Calculated properties

- V_O + 2H defect close to the Al₂O₃/GaN(0001) interface, 4.8 Å into amorphous Al₂O₃ from interface 1 (Ga face, (0001), of GaN): r2SCAN (remark: one site in one model; a lower state of another sort isn't counted; a lower structure may be missing; not checked against measurements) binding energy against dissociation into 2 free H atoms (positive = bound), with charge +2 conserved 6.00 eV, dissociation energy into 2 free H atoms, Fermi level at midgap of GaN 6.00 eV
- complex of one sulfur vacancy and 2 hydrogen atoms near the interface of amorphous SiO₂ on single-layer MoS₂, d = 1.5 Å from interface 1 into ML MoS₂: HISS (remark: one site in one model; not checked against measurements) binding energy against dissociation into 2 free H atoms (positive = bound), with charge +1 conserved 5.93 eV, binding energy against dissociation into 2 free H atoms (positive = bound), with charge 0 conserved 4.89 eV, binding energy (positive if bound) relative to 2 free H atoms (Fermi level at the VBM of monolayer MoS2) 6.18 eV, binding energy (positive if bound) relative to 2 free H atoms (Fermi level at mid-gap of monolayer MoS2) 4.89 eV
- complex of one oxygen vacancy and 2 hydrogen atoms near the interface of orthorhombic-phase Hf₀.₅Zr₀.₅O₂(100) on amorphous SiO₂, within orthorhombic-phase Hf₀.₅Zr₀.₅O₂ at a distance of 5.9 Å from interface 1: HSE06 (remark: one site in one model; a broken-symmetry spin state; not checked against measurements) binding energy against dissociation into 2 free H atoms (positive = bound), with charge -2 conserved 5.71 eV
- O vacancy with 2 added H atoms near the amorphous ZrO₂/amorphous Al₂O₃ interface, 0.1 Å deep in a-Al₂O₃, measured from interface 1: HSE06 (remark: one site in one model; not checked against measurements) −ΔE for the capture of 2 free H atoms, EF at the CBM of a-ZrO₂ 5.46 eV
- an S vacancy with added 2 H near the interface of amorphous HfO2 on monolayer WS2, 1.5 Å into the monolayer WS2 from interface 1: HISS (remark: one site in one model; its depth differs with its charge; not checked against measurements) binding energy against dissociation into 2 free H atoms (positive = bound), with charge 0 conserved 5.79 eV, binding energy (positive if bound) relative to 2 free H atoms (Fermi level at the CBM of monolayer WS2) 5.11 eV